Simulation summary

formula; symmetry; measured; theory; remark; result
Cs₃As₅O₉; P31m, #157; -; r2SCAN meta-GGA; has imaginary modes; "high-frequency dielectric constant ε_∞ 2.90; index of refraction 1.70; double refraction 0.116; normal-incidence reflectance below the band gap 0.068; electronic polarisability 35.7 Å³ per formula unit; largest ω_LO among the polar modes 875 cm⁻¹"
Sr2CaS3; Immm; -; r2SCAN and r2SCAN+rVV10; -; "high-frequency dielectric constant ε_∞ 4.40; ionic dielectric constant 6.38; index of refraction 2.10; double refraction 0.002; normal-incidence reflectance below the band gap 0.126; electronic polarisability 19.6 Å³ per formula unit"
Sr₂GeS₄; Ama2, #40; -; HSE06 hybrid DFT; -; "high-frequency dielectric constant ε_∞ 4.53; index of refraction 2.13; double refraction 0.067; normal-incidence reflectance below the band gap 0.130; electronic polarisability 22.9 Å³ per formula unit"
CdSb₂; Pna2₁, #33; -; r2SCAN and r2SCAN+rVV10; -; "high-frequency dielectric constant ε_∞ 12.1; ionic dielectric constant 1.36; index of refraction 3.47; double refraction 0.140; normal-incidence reflectance below the band gap 0.306; electronic polarisability 19.9 Å³ per formula unit"
V₄FeCuO₁₂; C2, #5; -; HSE06 hybrid DFT; -; "high-frequency dielectric constant ε_∞ 5.37; index of refraction 2.32; double refraction 0.152; normal-incidence reflectance below the band gap 0.158; electronic polarisability 33.8 Å³ per formula unit"
Ba5Sb4; Cmce; -; HSE06 hybrid DFT; -; "high-frequency dielectric constant ε_∞ 9.09; index of refraction 3.02; double refraction 0.012; normal-incidence reflectance below the band gap 0.252; electronic polarisability 63.8 Å³ per formula unit"
α-ZrNI; -; -; r2SCAN and r2SCAN+rVV10; -; "high-frequency dielectric constant ε_∞ 5.96; ionic dielectric constant 9.60; index of refraction 2.44; double refraction 0.486; normal-incidence reflectance below the band gap 0.175; electronic polarisability 10.8 Å³ per formula unit"
InYSeS; P6̄m2, #187; -; r2SCAN and r2SCAN+rVV10; -; "high-frequency dielectric constant ε_∞ 8.17; ionic dielectric constant 25.1; index of refraction 2.86; double refraction 0.172; normal-incidence reflectance below the band gap 0.232; electronic polarisability 17.9 Å³ per formula unit"
low-temperature orthorhombic CuLa₂O₄; -; electronic permittivity = 5; PBEsol+U; -; "high-frequency dielectric constant ε_∞ 6.18; index of refraction 2.49; double refraction 0.259; normal-incidence reflectance below the band gap 0.182; electronic polarisability 14.2 Å³ per formula unit; largest ω_LO among the polar modes 690 cm⁻¹"
ZrCa₆O₈; Fm3̄m, #225; -; HSE06 hybrid DFT; -; "high-frequency dielectric constant ε_∞ 3.23; index of refraction 1.80; double refraction 0.000; normal-incidence reflectance below the band gap 0.081; electronic polarisability 22.1 Å³ per formula unit"
MnC6H2O4N2·2H2O; P-1; -; HSE06 hybrid DFT; -; "high-frequency dielectric constant ε_∞ 2.85; index of refraction 1.69; double refraction 0.373; normal-incidence reflectance below the band gap 0.065; electronic polarisability 17.9 Å³ per formula unit"
Cu₃SiO₄; I4̄2m, #121; -; HSE06 hybrid DFT; -; "high-frequency dielectric constant ε_∞ 8.15; index of refraction 2.86; double refraction 0.502; normal-incidence reflectance below the band gap 0.232; electronic polarisability 14.8 Å³ per formula unit"
As₂Se₂S; R3̄m, #166; As2Se2S (amorphous): refractive index = 2.7 (at 1550 nm); HSE06 hybrid DFT; -; "high-frequency dielectric constant ε_∞ 21.6; index of refraction 4.65; double refraction 1.755; normal-incidence reflectance below the band gap 0.417; electronic polarisability 23.1 Å³ per formula unit"
Sr₄Se₃S; P4/mmm, #123; -; HSE06 hybrid DFT; -; "high-frequency dielectric constant ε_∞ 4.54; index of refraction 2.13; double refraction 0.002; normal-incidence reflectance below the band gap 0.130; electronic polarisability 30.6 Å³ per formula unit"
PuCrO₃; Pnma, #62; -; HSE06 hybrid DFT; -; "high-frequency dielectric constant ε_∞ 5.39; index of refraction 2.32; double refraction 0.052; normal-incidence reflectance below the band gap 0.158; electronic polarisability 8.13 Å³ per formula unit"
SnCaSr₂Se₄; P2/m, #10; -; HSE06 hybrid DFT; -; "high-frequency dielectric constant ε_∞ 6.29; index of refraction 2.51; double refraction 0.097; normal-incidence reflectance below the band gap 0.185; electronic polarisability 34.8 Å³ per formula unit"
sulvanite-type NbCu₃Te₄; -; -; HSE06 hybrid DFT; -; "high-frequency dielectric constant ε_∞ 8.42; index of refraction 2.90; double refraction 0.000; normal-incidence reflectance below the band gap 0.238; electronic polarisability 35.0 Å³ per formula unit"
Mg₄B₆O₁₂S; I4̄3m, #217; -; r2SCAN meta-GGA; -; "high-frequency dielectric constant ε_∞ 2.84; ionic dielectric constant 4.86; index of refraction 1.69; double refraction 0.000; normal-incidence reflectance below the band gap 0.065; electronic polarisability 20.6 Å³ per formula unit"
WNbAgO₆; P3̄1c, #163; -; HSE06 hybrid DFT; -; "high-frequency dielectric constant ε_∞ 5.00; index of refraction 2.24; double refraction 0.367; normal-incidence reflectance below the band gap 0.146; electronic polarisability 16.2 Å³ per formula unit"
PtF₄; Fdd2, #43; -; HSE06 hybrid DFT; -; "high-frequency dielectric constant ε_∞ 3.06; index of refraction 1.75; double refraction 0.169; normal-incidence reflectance below the band gap 0.074; electronic polarisability 6.19 Å³ per formula unit"
β-VO(PO4); Pnma; -; r2SCAN meta-GGA; -; "high-frequency dielectric constant ε_∞ 4.12; ionic dielectric constant 6.74; index of refraction 2.03; double refraction 0.213; normal-incidence reflectance below the band gap 0.115; electronic polarisability 10.1 Å³ per formula unit"
Cs3MgH5; I4/mcm; -; HSE06 hybrid DFT; -; "high-frequency dielectric constant ε_∞ 2.89; index of refraction 1.70; double refraction 0.008; normal-incidence reflectance below the band gap 0.067; electronic polarisability 20.4 Å³ per formula unit"
MgB₇; Imma, #74; -; HSE06 hybrid DFT; -; "high-frequency dielectric constant ε_∞ 8.17; index of refraction 2.86; double refraction 0.064; normal-incidence reflectance below the band gap 0.232; electronic polarisability 10.6 Å³ per formula unit"
LaTaON2; Fmmm; -; HSE06 hybrid DFT; -; "high-frequency dielectric constant ε_∞ 8.77; index of refraction 2.96; double refraction 0.540; normal-incidence reflectance below the band gap 0.245; electronic polarisability 11.3 Å³ per formula unit"
ScGeSbO₆; P4₂nm, #102; -; HSE06 hybrid DFT; -; "high-frequency dielectric constant ε_∞ 3.97; index of refraction 1.99; double refraction 0.102; normal-incidence reflectance below the band gap 0.110; electronic polarisability 11.7 Å³ per formula unit"
NiScON; P4/mmm; -; r2SCAN and PBEsol+U; -; "high-frequency dielectric constant ε_∞ 8.99; ionic dielectric constant 17.6; index of refraction 3.00; double refraction 0.371; normal-incidence reflectance below the band gap 0.250; electronic polarisability 7.09 Å³ per formula unit"
CsGaUO2(PO4)2; P-1; -; HSE06 hybrid DFT; -; "high-frequency dielectric constant ε_∞ 2.47; index of refraction 1.57; double refraction 0.062; normal-incidence reflectance below the band gap 0.050; electronic polarisability 20.5 Å³ per formula unit"
V₂Mn₂BaO₈; I4₁/acd, #142; -; r2SCAN+U and HSE06; -; "high-frequency dielectric constant ε_∞ 4.19; index of refraction 2.05; double refraction 0.034; normal-incidence reflectance below the band gap 0.118; electronic polarisability 21.2 Å³ per formula unit; largest ω_LO among the polar modes 894 cm⁻¹"
CoNiAgF₆; C2/c, #15; -; r2SCAN+U and HSE06; -; "high-frequency dielectric constant ε_∞ 2.97; ionic dielectric constant 3.61; index of refraction 1.72; double refraction 0.063; normal-incidence reflectance below the band gap 0.071; electronic polarisability 11.3 Å³ per formula unit"
Ti₂La₂O₅Se₂; C2/m, #12; -; HSE06 hybrid DFT; -; "high-frequency dielectric constant ε_∞ 6.04; index of refraction 2.46; double refraction 0.176; normal-incidence reflectance below the band gap 0.178; electronic polarisability 28.4 Å³ per formula unit"
SnBi₂CaO₆; R3, #146; -; HSE06 hybrid DFT; -; "high-frequency dielectric constant ε_∞ 4.77; index of refraction 2.18; double refraction 0.051; normal-incidence reflectance below the band gap 0.138; electronic polarisability 19.7 Å³ per formula unit"
ScAgGeS₃; Cmcm, #63; -; r2SCAN meta-GGA; has imaginary modes; "high-frequency dielectric constant ε_∞ 9.94; index of refraction 3.15; double refraction 0.215; normal-incidence reflectance below the band gap 0.269; electronic polarisability 22.6 Å³ per formula unit; largest ω_LO among the polar modes 370 cm⁻¹"